Calculated properties

According to r2SCAN+rVV10, an In atom (bonded to 3 C, and to Al and 2 Ru of the surface) of intact adsorbed InMe3 on bare RuAl(110) (coverage 1.00 per nm²) (remark: at best metastable, as a reacted form is lower) has a distance from In to its nearest bonded C neighbour of 2.18 Å, a longest In–C bond of 2.26 Å, a length of the In-Al bond to the substrate of 2.68 Å, a shortest In(adsorbate)–Ru(surface) bond length of 3.00 Å, a maximum In–Ru bond distance to the substrate of 3.01 Å and a vertical distance above the highest heavy atom of the adsorbate-free surface of 2.3 Å.